Formula, Space group, System, Functional, Remark, Result
Si_3≡Si• centre near the interface of SiO₂ on Si₀.₇₅Ge₀.₂₅(001) strained to Si, -, "0.8 Å into the Si0.75Ge0.25 from interface 2, total charge -1, reaction: Si-H + H in a bond of the channel → bare Si + H2", DFT-HSE06, one path at one site in one model; the bonds that change differ from those named; the reactants have a lower arrangement; this method missed its lab check, "energy of the initial state relative to the neutral dangling bond alone, H2 in the gas and an electron at the conduction edge of Si0.75Ge0.25 0.10 eV"
unpassivated clean AlN(101̄0) surface, -, "reaction Mg(C5H5)2(g) → MgC5H5* + C5H5* (dissociative adsorption; MgC5H5 goes to the N atom and C5H5 to the Al atom) at two bonded surface atoms (bare Al and bare N), 1.23 nm² cell", r2SCAN+rVV10, crowded by its periodic images, zero-point energy correction to the adsorption energy before reaction -0.01 eV
bare TiN(100), -, "aniline adsorbed, 1.16 nm² cell", r2SCAN+rVV10, -, shortest distance from the molecule's N to the surface's Ti 2.37 Å; net Bader charge of the adsorbed molecule -0.05 e
interstitial O in amorphous In-Zn oxide (In:Zn = 1:2), -, "at a site where it rests at charge 0 as a peroxide ion, with O bonded to Zn at 1.95 Å, Zn at 2.30 Å, In at 2.31 Å, and O bonded to Zn at 1.93 Å, Zn at 2.11 Å, Zn at 2.41 Å, Fermi level at the conduction band minimum, against ½O2", HSE06 (relaxed in HSE06), "a learned potential made the glass; not checked against measurements, and a related check on crystals missed; one site in one model", "E_form, charge state 0 0.48 eV; E_form, charge state -1 0.19 eV; E_form, charge state -2 -0.65 eV"
a-InGaZnO₄ obtained at a quenching rate of 270 K ps⁻¹, -, "O atom (neighbours Ga at 1.86 Å (which has 4 O), Ga at 2.10 Å (4 O), In at 2.16 Å (6 O), In at 2.23 Å (6 O); 2.35 Å from the defect) at interstitial H (charge -1; as H on metal; nearest metals Ga at 1.7 Å, Ga at 1.8 Å, Ga at 2.5 Å, In at 2.8 Å and Ga at 3.2 Å)", DFT-r2SCAN, "not checked against measurements; a learned potential made the glass; usually not the lowest form at this charge; includes a lasting rearrangement of the glass; without the cell's charged background, about 0.2 eV higher per unit of positive charge; with the core hole its sign may differ", initial-state O 1s core-level shift (CLS) from the mean O binding energy in the defect-free film 0.56 eV; initial-state ΔBE(O 1s) vs. the same atom without the defect 0.74 eV
HfZrO4, P21, "B on Hf's site, an ordered alloy", DFT-HSE06, -, "minimum B–O interatomic distance in charge state -1 1.36 Å; distance of the B atom from the lattice site, charge -1 1.25 Å"
amorphous In-Ga-Zn oxide (In:Ga:Zn = 1:3:2), -, "O atom (of a hydroxyl; neighbours Zn at 1.99 Å (which has 4 O), Ga at 2.10 Å (5 O); H at 0.981 Å; 0.98 Å from the defect) at interstitial H (charge -1; as a hydroxyl; nearest metals Zn at 2.3 Å, Ga at 2.4 Å, Ga at 2.4 Å, In at 2.8 Å and In at 3.2 Å)", DFT-r2SCAN, "such values missed their lab check; a learned potential made the glass; metals trap two of the electrons, and in HSE06 such forms are almost never as stable as charge +1; includes a lasting rearrangement of the glass", nuclear quadrupole coupling constant C_Q of ¹⁷O -5.10 MHz; quadrupolar asymmetry parameter ηQ 0.75
Y-doped tetragonal (P42/nmc) Hf₀.₅Zr₀.₅O₂ with Y on 6.25% of cation sites and compensating vacancies on 1.56% of O sites, -, "stress-free, one quasi-random Hf15Zr15Y2O63 cell", DFT-HSE06, the same calculation in r2SCAN+rVV10 missed its lab check, "average clamped static dielectric constant 50.1; lowest principal low-frequency permittivity at constant strain, electronic plus ionic 20.7; intermediate principal value of the clamped static dielectric tensor 58.4; largest principal static εr at constant strain 71.1"
amorphous indium gallium zinc oxide with an atomic ratio of In:Ga:Zn = 2:2:1, -, "Ga atom (bonded to 5 O; to 4 O without the defect; 2.37 Å from the defect) at interstitial H (charge +1; as a hydroxyl; nearest metals Ga at 2.4 Å, In at 2.6 Å, In at 2.7 Å, In at 3.0 Å and Ga at 3.3 Å)", LAK on r2SCAN geometries, such values missed their lab check; a learned potential made the glass; includes a lasting rearrangement of the glass, gallium-71 quadrupolar coupling C_Q -15.8 MHz
In-Zn-O in the amorphous phase (In:Zn at. ratio 2:1), -, "In atom (with a share of the trapped electrons; neighbours O at 2.16, 2.16 and 2.18 Å; nearest metal Zn at 2.70 Å; 1.69 Å from the defect) at an O vacancy (charge 0; the missing O was bonded to 2 In and 2 Zn; nearest metals In at 1.7 Å, Zn at 2.2 Å, In at 2.4 Å, Zn at 2.6 Å and Zn at 3.3 Å)", LAK ΔSCF on r2SCAN geometries, not checked against measurements; a learned potential made the glass, In 3d XPS binding energy shift vs. the mean over In atoms in the defect-free film -0.14 eV
tetragonal (P42/nmc) ZrO2 with Sn on 6.25% of the cation sites, -, "stress-free, one quasi-random Zr30Sn2O64 cell", DFT (LDA), the same calculation in r2SCAN+rVV10 missed its lab check, "average clamped static dielectric constant 47.4; lowest principal low-frequency permittivity at constant strain, electronic plus ionic 28.4; intermediate principal value of the clamped static dielectric tensor 55.1; largest principal static εr at constant strain 58.7"
gaseous NbI, -, name: niobium monoiodide, binary-encounter-Bethe (BEB) theory on Hartree-Fock orbitals with an ωB97M-V threshold, not checked against measurements; Hartree-Fock's electronic state may differ from DFT's, total ionisation cross section σ_ion for 8 eV electrons 0.171 Å²; total ionisation cross section σ_ion for 10 eV electrons 0.922 Å²; total ionisation cross section σ_ion for 12 eV electrons 2.64 Å²; total ionisation cross section σ_ion for 15 eV electrons 5.09 Å²; total ionisation cross section σ_ion for 20 eV electrons 7.87 Å²; total ionisation cross section σ_ion for 30 eV electrons 10.6 Å²
aqueous cleavage of the Si-N bond of Si(OH)2-NH in the ring Si(OH)2NH(SiH2NH) (a cluster model of silicon nitride) by water, -, "3 further explicit waters, in pure water, associative path", DLPNO-CCSD(T)/CBS//B3LYP-D4 plus ωB97M-V/SMD solvation, this method missed its lab check; ωB97M-V's Si-N barriers are far below those from measured etch rates, "Gibbs energy of activation at 25 °C taken as the largest increase from the reactants or any preceding minimum 50.4 kJ/mol; log10 k (Eyring, per bond, k in s⁻¹, 25 °C, pure water) 4.0"
non-crystalline TiO₂ with 4.1 surface OH groups per square nanometer, -, "MoF6 adsorbed, 1.46 nm² cell, gas at 10 Pa", transition-state theory on rev-vdW-DF2//r2SCAN+rVV10, not checked against measurements; one patch of a glass that a learned potential made, "log10 of the equilibrium site occupancy (fraction of sites) by the intact molecule at 250 °C, neglecting reactions -9.3"
SiH₂CH₃* dissociation to SiHCH₃* + H* over the hexagonal MoSi₂(101̄1) surface with Si termination, -, -, rev-vdW-DF2, not checked against measurements, ΔrE for separately adsorbed species -0.48 eV
Pt(CH₃)₂* on Pt(111), -, -, rev-vdW-DF2, -, Bader net charge Q_ads 0.17 e; adsorption-induced work function change at a coverage of one adsorbate per 1.29 nm² -0.57 eV; highest harmonic wavenumber of the adsorbate 3036 cm⁻¹
baddeleyite (zirconium oxide), -, "Rh at the Zr position, net spin 1 μB at charge -2 and 0 μB at charge -3", DFT-HSE06, one charge is never the lowest (negative U); the host also self-traps holes; such energies were too low in their lab check, "Eem for hole capture at q = -3 (vertical, if radiative) 3.08 eV; vertical photoionization energy for hole emission from charge state -2 4.87 eV"
beta-trisilicon tetranitride, -, "Sn interstitial defect, in the lowest form on its migration path", DFT-PBEsol, not checked against measurements, "relaxation volume of the defect with charge +2, electron chemical potential at the VBM 6.9 Å³; relaxation volume (charge state +2, electron reservoir at the CBM) 11.2 Å³"
clean Co(0001), -, "surface Co atom (bonded to 9 Co, and to Cl and Mo of the adsorbate; 0.2 Å above the adsorbate-free surface's top heavy atom) beside the adsorbed product of the step MoO2Cl2 → MoOCl2* + O*, coverage 1.19 per nm²", r2SCAN ΔSCF on r2SCAN+rVV10 geometries, "its lab check passed, but had no case like this; its calibration, in a metal, may not carry over; the product may have lower forms; about the mean of a spin-split line", Co 2p3/2 core-level binding energy relative to EF (calibrated against one experimental peak) 778.32 eV
gas-phase dissociative electron attachment e⁻ + HfEtCl2 → HfCl2 + C2H5⁻, -, -, r2SCAN-D4//ωB97X-D3(BJ), not checked against measurements, thermodynamic energy threshold E_thr at 0 K 3.38 eV
In-Ga-O in the amorphous phase (In:Ga at. ratio 1:1), -, "O atom (bonded to 2 In and 1 Ga; 2.95 Å from the defect) at an O vacancy holding one H (charge -1; as H on metal; the missing O was bonded to 1 In and 2 Ga; nearest metals Ga at 1.9 Å, Ga at 2.1 Å, In at 2.2 Å, In at 3.5 Å and Ga at 3.7 Å)", HSE06 on r2SCAN geometries, "such values missed their lab check; a learned potential made the glass; metals trap two of the electrons, and in HSE06 such forms are almost never as stable as charge +1; the sign means little, as η is near 1", nuclear quadrupole coupling constant C_Q of ¹⁷O 5.45 MHz
gas-phase dipolar dissociation e⁻ + AgCl(CO) → AgCl⁻ + CO⁺ + e⁻, -, -, ωB97M-V//ωB97X-D3(BJ), not checked against measurements, thermodynamic energy threshold E_thr at 0 K 13.77 eV
a bilayer of α-In2Se3 (fourfold side down) sliding from AbBcA BcCaB to AbBcA CaAbC stacking, -, "sites lettered from the bottom, anions in capitals", rev-vdW-DF2, "not checked against measurements; rough, as the gap is nearly or fully closed; a layer's own planes slip at some shifts, so it may keep its form only by symmetry; sensitive to the choice of valence shells", interlayer binding energy (in AbBcA BcCaB stacking) 17.45 meV/Å²; peak interlayer shear stress (out of AbBcA BcCaB stacking) 415 MPa
bare W(110), -, "reaction [C2H5O]* + Hf(NMe2)4 → NMe2* + [C2H5O]Hf(NMe2)3 (Hf(NMe2)4 = tetrakis(dimethylamido)hafnium) at a full inhibitor layer of ethanol (bound by EtOH → C2H5O* + ½ H2; 6.7 per nm²), less one molecule per cell,, 1.48 nm² cell", optB88-vdW//r2SCAN+rVV10, "not checked against measurements; from a constrained structure, not a true saddle; its electronic state is in doubt; the reference layer relaxed to a lower form", transition-state energy relative to the adsorbed state 3.71 eV
COH* → OH* + C* on Mo(321), -, -, harmonic transition-state theory on rev-vdW-DF2, this method missed its lab check on barriers, "log10 of the rate constant of the forward reaction in s⁻¹ at 200 °C 10.2; log10 of the rate constant of the forward reaction in s⁻¹ at 300 °C 10.7; log10 of the rate constant of the forward reaction in s⁻¹ at 400 °C 11.1; common logarithm of the rate constant of the back reaction in s⁻¹ per site, at 300 °C and unit coverages -5.1"
neutral Tc atom interacting with a neutral Hg atom in vacuum, -, "lowest electronic state found, spin-unrestricted", scalar-relativistic r2SCAN, -, net unpaired electron count at an internuclear distance of 1 Å 3; net unpaired electron count at an internuclear distance of 1.1 Å 3; net unpaired electron count at an internuclear distance of 1.2 Å 3; net unpaired electron count at an internuclear distance of 1.3 Å 3; net unpaired electron count at an internuclear distance of 1.4 Å 3; net unpaired electron count at an internuclear distance of 1.5 Å 3
free-standing (1̄11) slab of monoclinic (P21/c) HfO₂ with 6 cation layers, -, "bare, doped with 1 Nb for Hf and 1 N for O per 44 Å² cell, dopants in the second cation layer", LDA on r2SCAN+rVV10 geometries, the same calculation in r2SCAN+rVV10 missed its lab check, segregation energy from the film's middle (negative if favorable) -0.185 eV per Nb
clean Ru(0001) vs. amorphous SiO₂ with 4.1 OH/nm², -, "initial uptake of tricarbonyl(trimethylenemethane)ruthenium after the inhibitor iodoethane (100 Pa; a full layer wherever it stays), precursor at 10 Pa", transition-state theory on optB88-vdW//r2SCAN+rVV10 (no better than guessing on published processes), "r2SCAN+rVV10 missed its lab check on sticking probabilities; first steps on ideal surfaces, not a film's selectivity; one patch of a glass that a learned potential made; the limits are for a further step that takes 1 s or no time; the reference surface relaxed to a lower form; the slab has a lower form; this approach missed its lab check on selectivity; uptake on Ru(0001) is rough", "lower limit of log_10[R_uptake(Ru(0001))/R_uptake(SiO₂)] at 250 °C -5.3; lower limit of log_10[R_uptake(Ru(0001))/R_uptake(SiO₂)] at 350 °C -6.1; upper bound of log_10(r_Ru(0001)/r_SiO₂), r = uptake rate, at 250 °C -3.1; upper bound of log_10(r_Ru(0001)/r_SiO₂), r = uptake rate, at 350 °C 0.0"
non-crystalline SiC hydrogenated to 42 at.% H (cell formula Si₄₀C₄₄H₆₀), -, one CH4 molecule, rev-vdW-DF2 on r2SCAN+rVV10 geometries, not checked against measurements; the glass is a bond-switching model; in some cells a lower path may be missing, "5-cell median of the bottleneck energy on the easiest permeation path through the glass, relative to the permeant in vacuum 2.54 eV; diffusion energy barrier ΔE_diff (top of the easiest pathway through the glass, with the lowest-energy site as zero), median value for 5 cells 2.28 eV"
4H-carborundum, No. 186, "Ti–vacancy complex (Ti_Si–Va_C), on the hexagonal site of C and the quasi-cubic site of Si, net spin 0 μB at charge +2 and 1 μB at charge +1", HISS + one-dimensional multiphonon theory with HSE06 coupling, "such values missed their lab check badly, and real capture can be far faster", "hole capture cross-section σp at 300 K via direct multiphonon emission, defect charge q = +1 before capture 7e-22 cm²"
gaseous AlCl(NEt2), -, name: chloro(diethylamido)aluminium, binary-encounter-Bethe (BEB) theory on Hartree-Fock orbitals with an ωB97M-V threshold, not checked against measurements, maximum total electron ionization cross section σ_max 18.8 Å²; electron energy at the ionization cross section maximum 71 eV
gas-phase fragmentation of the ScHCl₂⁻ anion to H⁻ and neutral ScCl₂, -, -, ωB97M-V//ωB97X-D3(BJ), not checked against measurements, D(0 K) 3.79 eV